Computed values

DFT (r2SCAN) predicts that SnPdLu (Pnma, no. 62) has a ΔE_f of -0.90 eV per atom.
DFT (r2SCAN) gives Co3MoTaSi (R3m, no. 160) a ΔE_f of -0.29 eV per atom.
r2SCAN+U predicts that Ni2O5S (I41/amd, no. 141) has a ΔE_f of -1.38 eV per atom.
DFT (PBE) gives Fe3CaO4 (P42/mmc, no. 131) a ΔE_f of -1.48 eV per atom.
DFT (r2SCAN) gives PtAc2Ge (Fm-3m, no. 225) a ΔE_f of -0.89 eV per atom.
DFT (r2SCAN) gives wurtzite ZnO (P63mc, no. 186) a ΔE_f of -1.64 eV per atom. When it is measured, the formation enthalpy is -348.3 kJ/mol, or -1.805 eV/atom (zincite, 298 K).
DFT (r2SCAN) predicts that Ru2FeSn (Fm-3m) has a ΔE_f of -0.10 eV per atom.
DFT (r2SCAN) predicts that Li2CN2 (P42/mnm, no. 136) has a ΔE_f of -0.73 eV per atom.
DFT (PBE) predicts that Li2MgTiO4 (I-4m2) has a ΔE_f of -2.62 eV per atom.
DFT (r2SCAN) gives RbBa2N15 (P2/c, no. 13) a ΔE_f of -0.23 eV per atom.
r2SCAN+U gives Fe2O5As (C2/c, no. 15) a ΔE_f of -1.56 eV per atom.
r2SCAN+rVV10 predicts that Bi3La2Li3 (R-3m, no. 166) has a ΔE_f of -0.99 eV per atom.
DFT (PBE) gives V3Fe3B2C (P-62m) a ΔE_f of -0.45 eV per atom.
r2SCAN+D3 gives TeSe2 (P2) a ΔE_f of 0.03 eV per atom.
DFT (PBE) predicts that PbF2 (C2/m, no. 12) has a ΔE_f of -2.27 eV per atom. Experiment gives PbF2 (phase not stated) a formation enthalpy of -664 kJ/mol (298 K).
DFT (r2SCAN) predicts that antifluorite Li2Se has a ΔE_f of -1.43 eV per atom. Measurements on it find a formation enthalpy of -96 kcal/mol (298 K).
DFT (r2SCAN) gives CoUH (Cmcm, no. 63) a ΔE_f of -0.05 eV per atom.
r2SCAN+U gives CrYTeO6 (P-31c, no. 163) a ΔE_f of -2.41 eV per atom.
DFT (r2SCAN) gives Th5Si3N (P63/mcm, no. 193) a ΔE_f of -0.90 eV per atom.
r2SCAN+U predicts that MnCs2F4 (Pnma, no. 62) has a ΔE_f of -2.91 eV per atom.
DFT (r2SCAN) predicts that ZnIr (Pm-3m, no. 221) has a ΔE_f of -0.17 eV per atom.
DFT (r2SCAN) gives BaCaC2O6 (C2, no. 5) a ΔE_f of -2.38 eV per atom.
DFT (r2SCAN) gives ZrMg (P-6m2, no. 187) a ΔE_f of 0.09 eV per atom.
DFT (r2SCAN) predicts that TlSe-type InTlTe2 has a ΔE_f of -0.49 eV per atom.
DFT (r2SCAN) predicts that Ir2EuB (Fd-3m, no. 227) has a ΔE_f of 0.12 eV per atom.
HSEsol predicts that Sn4SCl6 (Imm2, no. 44) has a ΔE_f of -0.91 eV per atom.
DFT (r2SCAN) gives NaB2F7 (Pc, no. 7) a ΔE_f of -3.10 eV per atom.
DFT (PBE) predicts that HfCO4 (I41/amd) has a ΔE_f of -2.23 eV per atom.
DFT (r2SCAN) predicts that Au4Ce3Si4 (Immm, no. 71) has a ΔE_f of -0.79 eV per atom.
DFT (r2SCAN) predicts that SnFe4Ti2Sb (R-3m, no. 166) has a ΔE_f of -0.14 eV per atom.
DFT (r2SCAN) gives IrCuF6 (P-1, no. 2) a ΔE_f of -1.73 eV per atom.
DFT (r2SCAN) predicts that Cu2RbO2 (Cmcm, no. 63) has a ΔE_f of -0.92 eV per atom.